DFT results

orthorhombic TiS₃ (Cmcm), sheet, 1L nanosheet | rVV10 | ionization energy: 5.56 eV
Sr2HfSnO6 (I4/m), (100) surface, 11.4 Å film | DFT (r2SCAN) | ionization energy: 6.32 eV
IrLa₂MgO₆, (010) film, ~8 Å thick | DFT (r2SCAN) | ionization energy: 4.69 eV
Cu2SiSe3 (Cmc21), (100) surface, 11.5 Å film | vdW-DF3-opt1 | ionization energy: 5.01 eV
monoclinic TlCaI₃ (P2₁/m), sheet, 3 monolayers | r2SCAN+rVV10 | ionization energy: 6.14 eV
rhombohedral SrBaCl₄ (R3̄m), (112̄0)-oriented surface, 5.0 Å thick film | DFT (PBEsol) | ionization energy: 6.59 eV
monoclinic HgAg₂GeS₃Se (Cm), (0 1 0)-oriented surface, 7.9 Å thick film | rMS-RPBEl | ionization energy: 6.06 eV
tetragonal PdSe (P4₂/mmc), (1 0 1)-oriented surface, 9.5 Å thick film | v2-sregTM | ionization energy: 5.29 eV
scheelite-type VDyO₄, (0 0 1)-oriented surface, 5.6 Å thick film | SCAN+rVV10 | ionization energy: 6.80 eV
NiSb2O6 (P42/mnm), (100) surface, 9.3 Å film | DFT (PBEsol) | ionization energy: 6.74 eV
monoclinic ZnCd₂SeTe₂ (Cm), (0 1 0)-oriented surface, 8.8 Å thick film | HSE03 | ionization energy: 5.84 eV
monoclinic VCoO₄ (C2/m), (0 0 1)-oriented surface, 17.8 Å thick film | PBEsol+U | ionization energy: 6.32 eV
monoclinic Zn₃CdTe₄ (Cm), (0 1 0)-oriented surface, 10.9 Å thick film | DFT (r2SCAN) | ionization energy: 5.45 eV
orthorhombic Ca₂BN₂F (Pnma), (0 0 1)-oriented surface, 9.9 Å thick film | HISS | ionization energy: 5.43 eV
trigonal FeNaO₆I (P312), (112̄0)-oriented surface, 10.0 Å thick film | DFT (r2SCAN) | ionization energy: 6.48 eV
trigonal Pd₂TeSe₆ (P3̄1m), (0001)-oriented surface, 4.8 Å thick film | HISS | ionization energy: 5.85 eV